Computed values

crystal	symmetry	system	method	result
CsRbPtI6	F-43m	-0.8% biaxial strain in the (111) plane	GGA-PBEsol	calculated bandgap energy 0.26 eV
KNaTiF6	F-43m	-	PET-MAD-S 1.6 (machine-learned potential)	cell volume per atom 15.4 Å^3/atom